Simulation summary

| Formula | Symmetry | Method | Result |
|---|---|---|---|
| ScSb2S4Br | C2/m | PET-MAD-S 1.6 (machine-learned potential) | shear modulus (VRH average) 20.43 GPa; Hill-averaged Young's modulus 50.72 GPa; Voigt-Reuss-Hill Poisson ratio ν_VRH 0.241; polycrystalline longitudinal elastic wave velocity v_l 3.759 km s⁻¹; transverse elastic wave velocity in the polycrystal 2.196 km s⁻¹; θ_D^el 250.2 K |
| Y₃ScS₆ | #8 | PET-OMAD-S+D3(BJ) (machine-learned potential) | shear modulus (VRH average) 23.92 GPa; Hill-averaged Young's modulus 61.34 GPa; frequency of the highest optical mode at Γ in the computed cell 335.0 cm⁻¹; ΔE_mix vs. P3̄m1 Sc₂S₃ and P3̄m1 Y₂S₃ 11.51 meV/atom; Voigt-Reuss-Hill Poisson ratio ν_VRH 0.282 |
| AlInW₂O₈ | #164 | PBEsol | shear modulus (VRH average) 25.92 GPa; Hill-averaged Young's modulus 64.90 GPa; elastic tensor component C11 130.7 GPa; elastic tensor component C12 58.96 GPa; elastic tensor component C13 18.70 GPa |
| Zn₃WN₄ | #121 | PBEsol | shear modulus (VRH average) 63.91 GPa; Hill-averaged Young's modulus 169.4 GPa; elastic tensor component C11 221.6 GPa; elastic tensor component C12 130.9 GPa; elastic tensor component C13 133.8 GPa |
| Zn₄PbGeO₈ | #216 | PBEsol | shear modulus (VRH average) 42.94 GPa; Hill-averaged Young's modulus 118.3 GPa; elastic tensor component C11 196.4 GPa; elastic tensor component C12 144.0 GPa; elastic tensor component C44 59.76 GPa; Voigt-Reuss-Hill Poisson ratio ν_VRH 0.378 |
| Rb₂MgCdF₆ | #225 | vdW-DF-C09 | shear modulus (VRH average) 33.16 GPa; Hill-averaged Young's modulus 84.94 GPa; elastic tensor component C11 126.8 GPa; elastic tensor component C12 33.47 GPa; elastic tensor component C44 26.30 GPa |
| SrRh₃Sn₂ | #183 | PET-OMat-S (machine-learned potential) | shear modulus (VRH average) 54.87 GPa; Hill-averaged Young's modulus 140.3 GPa; elastic tensor component C11 154.3 GPa; elastic tensor component C12 55.53 GPa; elastic tensor component C13 82.39 GPa; elastic tensor component C33 232.2 GPa |
| AgCu₂AlS₄ | #121 | PET-OMat-S (machine-learned potential) | shear modulus (VRH average) 16.36 GPa; Hill-averaged Young's modulus 45.71 GPa; elastic tensor component C11 89.28 GPa; elastic tensor component C12 73.25 GPa; elastic tensor component C13 65.40 GPa; elastic tensor component C33 82.86 GPa |
| BaRuCoAs₂ | #119 | MACE-MPA-0 (machine-learned potential) | shear modulus (VRH average) 37.43 GPa; Hill-averaged Young's modulus 96.88 GPa; elastic tensor component C11 135.7 GPa; elastic tensor component C12 55.24 GPa; elastic tensor component C13 60.36 GPa; elastic tensor component C33 92.93 GPa |
| Al₄TeSeS₂ | #160 | PET-MAD-S 1.6+D3(BJ) (machine-learned potential) | shear modulus (VRH average) 17.96 GPa; Hill-averaged Young's modulus 44.54 GPa; elastic tensor component C11 95.40 GPa; elastic tensor component C12 24.86 GPa; elastic tensor component C13 10.12 GPa; elastic tensor component C33 27.19 GPa |
| Ag₄TiTe₃S | #8 | PET-OMat-S (machine-learned potential) | shear modulus (VRH average) 13.12 GPa; Hill-averaged Young's modulus 34.94 GPa; frequency of the highest optical mode at Γ in the computed cell 348.1 cm⁻¹; ΔE_mix vs. I4̄2m Ag₄TiTe₄ and I4̄2m Ag₄TiS₄ 4.471 meV/atom; Voigt-Reuss-Hill Poisson ratio ν_VRH 0.332; polycrystalline longitudinal elastic wave velocity v_l 2.977 km s⁻¹ |
| HfMoSn | #107 | PBEsol | shear modulus (VRH average) 84.21 GPa; Hill-averaged Young's modulus 214.7 GPa; elastic tensor component C11 248.3 GPa; elastic tensor component C12 113.0 GPa; elastic tensor component C13 110.5 GPa; elastic tensor component C33 264.2 GPa |
| In₂AlGaP₂Sb₂ | #6 | PET-OMat-S (machine-learned potential) | shear modulus (VRH average) 27.58 GPa; Hill-averaged Young's modulus 70.18 GPa; frequency of the highest optical mode at Γ in the computed cell 344.1 cm⁻¹; ΔE_mix vs. Pm InGaPSb and Pm InAlPSb 0.572 meV/atom; Voigt-Reuss-Hill Poisson ratio ν_VRH 0.272; Vickers hardness (empirical model) 4.165 GPa |
| CsK4CuO2S | P4/mmm | MACE-MPA-0 (machine-learned potential) | shear modulus (VRH average) 7.29 GPa; Hill-averaged Young's modulus 19.58 GPa; elastic tensor component C11 37.78 GPa; elastic tensor component C12 7.93 GPa; elastic tensor component C13 10.39 GPa; elastic tensor component C33 58.78 GPa |
| Cu2ZnSnS2Se2 | C2 | PBEsol | shear modulus (VRH average) 27.95 GPa; Hill-averaged Young's modulus 74.32 GPa; Voigt-Reuss-Hill Poisson ratio ν_VRH 0.329; polycrystalline longitudinal elastic wave velocity v_l 4.561 km s⁻¹; transverse elastic wave velocity in the polycrystal 2.301 km s⁻¹; θ_D^el 278.5 K |
| W2Ru3PtNi2 | Fmmm | PET-OMat-S (machine-learned potential) | shear modulus (VRH average) 131.9 GPa; Hill-averaged Young's modulus 340.8 GPa; frequency of the highest optical mode at Γ in the computed cell 237.0 cm⁻¹; ΔE_mix vs. P4/mmm WRu₂Ni and P4/mmm WPt₂Ni -20.91 meV/atom; Voigt-Reuss-Hill Poisson ratio ν_VRH 0.291; polycrystalline longitudinal elastic wave velocity v_l 5.503 km s⁻¹ |
| AgCuIn₂SeSTe₂ | #1 | MACE-MPA-0 (machine-learned potential) | shear modulus (VRH average) 14.55 GPa; Hill-averaged Young's modulus 39.23 GPa; frequency of the highest optical mode at Γ in the computed cell 262.3 cm⁻¹; ΔE_mix vs. C2 AgCuIn₂Se₂Te₂ and C2 AgCuIn₂S₂Te₂ -0.255 meV/atom; Voigt-Reuss-Hill Poisson ratio ν_VRH 0.348; polycrystalline longitudinal elastic wave velocity v_l 3.377 km s⁻¹ |
| B₄P₂AsSb | #156 | PET-OMat-S (machine-learned potential) | shear modulus (VRH average) 113.8 GPa; Hill-averaged Young's modulus 264.3 GPa; elastic tensor component C11 286.4 GPa; elastic tensor component C12 61.03 GPa; elastic tensor component C13 32.06 GPa; elastic tensor component C33 349.7 GPa |
| In3GaAlAs5 | R3m | PET-OMAD-S (machine-learned potential) | shear modulus (VRH average) 27.84 GPa; Hill-averaged Young's modulus 71.79 GPa; elastic tensor component C11 98.64 GPa; elastic tensor component C12 37.29 GPa; elastic tensor component C13 32.71 GPa; elastic tensor component C33 108.8 GPa |
| Na2ZrCl6 | R-3 | PET-OMAD-S+D3(BJ) (machine-learned potential) | shear modulus (VRH average) 10.19 GPa; Hill-averaged Young's modulus 25.52 GPa; elastic tensor component C11 37.25 GPa; elastic tensor component C12 12.21 GPa; elastic tensor component C13 8.06 GPa; elastic tensor component C33 26.70 GPa |
| BiSbSeTe₂ | #10 | PET-OMAD-S+D3(BJ) (machine-learned potential) | shear modulus (VRH average) 20.94 GPa; Hill-averaged Young's modulus 54.48 GPa; frequency of the highest optical mode at Γ in the computed cell 164.4 cm⁻¹; ΔE_mix vs. R3̄m Sb₂SeTe₂ and R3̄m Bi₂SeTe₂ -0.258 meV/atom; Voigt-Reuss-Hill Poisson ratio ν_VRH 0.301 |
| Pb₅SSe₂Te₂ | #160 | MACE-MPA-0 (machine-learned potential) | shear modulus (VRH average) 21.45 GPa; Hill-averaged Young's modulus 54.99 GPa; elastic tensor component C11 68.87 GPa; elastic tensor component C12 24.52 GPa; elastic tensor component C13 32.80 GPa; elastic tensor component C33 60.58 GPa |
| KLi₂P | #160 | PET-OMat-S+D3(BJ) (machine-learned potential) | shear modulus (VRH average) 14.13 GPa; Hill-averaged Young's modulus 35.56 GPa; elastic tensor component C11 85.33 GPa; elastic tensor component C12 7.07 GPa; elastic tensor component C13 -1.12 GPa; elastic tensor component C33 50.02 GPa |
| BaHfV₂O₈ | #164 | PET-MAD-S 1.6 (machine-learned potential) | shear modulus (VRH average) 29.98 GPa; Hill-averaged Young's modulus 78.56 GPa; elastic tensor component C11 128.1 GPa; elastic tensor component C12 63.80 GPa; elastic tensor component C13 37.99 GPa; elastic tensor component C33 97.86 GPa |